rutile TiO2 with 1 In for Ti and 1 Ta for Ti in 16 formula units (lowest arrangement found, stress-free, space group Cm) was studied in r2SCAN+rVV10 (remark: not checked against measurements; the rutile cell can't hold a distortion that may lower it), where its effective coordination number of In equals 6, its largest displacement of In from its ideal site equals 0.02 Å, its mean bond length of Ta equals 1.976 Å, its shortest bond of Ta equals 1.938 Å, its effective coordination number of Ta equals 6 and its largest displacement of Ta from its ideal site equals 0.01 Å.